HSE06@PBE run on ZrGeSi2N4O2 in P1 finished: calculated band gap E_g = 5.04 eV